First-principles data

a 2-atom Sb cluster on bare monoclinic HfO2(-111), lowest form found, unreacted with the surface
functional: rev-vdW-DF2
remark: the same calculation in r2SCAN+rVV10 missed its lab check
−E_form per atom of the adsorbed cluster, relative to isolated adatoms (positive = stable): 1.00 eV
energy required to detach a single atom from the cluster onto the bare surface as an isolated adatom: 2.01 eV
binding energy per atom relative to free atoms (positive = bound): 2.25 eV

a 2-atom Mo cluster on Rh(111), lowest form found, unreacted with the surface
functional: r²SCAN+rVV10
remark: this method missed its lab check; the slab's magnetism may be an artefact
−E_form per atom of the adsorbed cluster, relative to isolated adatoms (positive = stable): 0.01 eV
energy required to detach a single atom from the cluster onto the bare surface as an isolated adatom: 0.02 eV
energy per atom relative to the bulk metal: 1.45 eV
binding energy per atom relative to free atoms (positive = bound): 4.53 eV

Ag_3 cluster on monolayer MoS2, minimum-energy configuration found, non-reacted with the surface
functional: r²SCAN+rVV10
remark: this method missed its lab check; the program warned about an electronic state
−E_form per atom of the adsorbed cluster, relative to isolated adatoms (positive = stable): 0.72 eV
energy required to detach a single atom from the cluster onto the bare surface as an isolated adatom: 1.14 eV
energy per atom relative to the bulk metal: 1.59 eV
binding energy per atom relative to free atoms (positive = bound): 1.59 eV

a 3-atom Ag cluster on Si(111), with one CH3 on each top Si atom, lowest form found, unreacted with the surface
functional: DFT (PBEsol)
remark: the same calculation in r2SCAN+rVV10 missed its lab check
−E_form per atom of the adsorbed cluster, relative to isolated adatoms (positive = stable): 1.03 eV
energy per atom relative to the bulk metal: 1.92 eV
binding energy per atom relative to free atoms (positive = bound): 1.17 eV

3-atom bismuth cluster on the (100) surface of copper, minimum-energy configuration found, non-reacted with the surface
functional: RPBE
remark: the same calculation in r2SCAN+rVV10 missed its lab check
−E_form per atom of the adsorbed cluster, relative to isolated adatoms (positive = stable): 0.08 eV
energy required to detach a single atom from the cluster onto the bare surface as an isolated adatom: 0.03 eV
binding energy per atom relative to free atoms (positive = bound): 2.75 eV

a 6-atom Ru cluster on monolayer 1T-SnS2, lowest form found, unreacted with the surface
functional: HSE06+D3(BJ)//r²SCAN+rVV10
remark: the same calculation in r2SCAN+rVV10 missed its lab check; a larger cell may hold a lower, longer shape; rests on an intact structure that is metastable against reacting with the surface; the program warned about an electronic state
−E_form per atom of the adsorbed cluster, relative to isolated adatoms (positive = stable): -0.19 eV
binding energy per atom relative to free atoms (positive = bound): 4.23 eV

a 4-atom Nb cluster on monolayer WSe2, lowest form found, unreacted with the surface
functional: HSE06+D3(BJ)//r²SCAN+rVV10
remark: the same calculation in r2SCAN+rVV10 missed its lab check
−E_form per atom of the adsorbed cluster, relative to isolated adatoms (positive = stable): 1.92 eV
binding energy per atom relative to free atoms (positive = bound): 3.86 eV
fragmentation energy, N → 2 + 2 atoms, both fragments adsorbed: 3.97 eV

2-atom copper cluster supported on fluorinated α-Al2O3(0001) at a bridging fluorine coverage of 15.3 nm⁻², minimum-energy configuration found, non-reacted with the surface
functional: rev-vdW-DF2
remark: the same calculation in r2SCAN+rVV10 missed its lab check
−E_form per atom of the adsorbed cluster, relative to isolated adatoms (positive = stable): 1.12 eV
energy required to detach a single atom from the cluster onto the bare surface as an isolated adatom: 2.23 eV
energy per atom relative to the bulk metal: 2.38 eV
binding energy per atom relative to free atoms (positive = bound): 1.22 eV

adsorbed tungsten cluster of 5 atoms on clean GaN(10-10), minimum-energy configuration found, non-reacted with the surface
functional: r²SCAN+rVV10
remark: this method missed its lab check; a larger cell may hold a lower, longer shape; rests on an intact structure that is metastable against reacting with the surface; the program warned about an electronic state
−E_form per atom of the adsorbed cluster, relative to isolated adatoms (positive = stable): 1.45 eV
energy required to detach a single atom from the cluster onto the bare surface as an isolated adatom: 2.07 eV
energy per atom relative to the bulk metal: 2.70 eV
binding energy per atom relative to free atoms (positive = bound): 5.65 eV
fragmentation energy, N → 3 + 2 atoms, both fragments adsorbed: 2.73 eV

3-atom cobalt cluster on the (110) surface of molybdenum, minimum-energy configuration found, non-reacted with the surface
functional: r²SCAN+rVV10
remark: this method missed its lab check; its magnetic state differs between methods
−E_form per atom of the adsorbed cluster, relative to isolated adatoms (positive = stable): 0.19 eV
energy required to detach a single atom from the cluster onto the bare surface as an isolated adatom: 0.32 eV
binding energy per atom relative to free atoms (positive = bound): 4.43 eV

6-atom cluster of rhodium on an α-cristobalite SiO2(101) slab terminated with 4.9 single silanols nm⁻², minimum-energy configuration found, non-reacted with the surface
functional: DFT (PBEsol)
remark: the same calculation in r2SCAN+rVV10 missed its lab check; may include a change of the surface itself
−E_form per atom of the adsorbed cluster, relative to isolated adatoms (positive = stable): 2.07 eV
energy per atom relative to the bulk metal: 2.77 eV
binding energy per atom relative to free atoms (positive = bound): 3.91 eV

a 5-atom Ir cluster on bare TiN(111), ending in Ti, lowest form found, unreacted with the surface
functional: r²SCAN+rVV10
remark: this method missed its lab check; a larger cell may hold a lower, longer shape; the program warned about an electronic state; the slab's magnetism may be an artefact
−E_form per atom of the adsorbed cluster, relative to isolated adatoms (positive = stable): 0.18 eV
energy required to detach a single atom from the cluster onto the bare surface as an isolated adatom: 0.29 eV